Simulation summary

## zircon-type ZrSiO4, N_O-F_O pair, charge +1, spin 1/2, about Cs symmetry, nucleus: O with 1 Si at 1.63 Å and 2 Zr at 2.12 to 2.33 Å, 2.99 Å from the atom with the most spin, mean of 2 alike
r2SCAN on HSE06 geometries results
eQV_zz/h at the ¹⁷O nucleus: -2.69 MHz
N↑ − N↓ in the atom's Voronoi cell: 0.014 electrons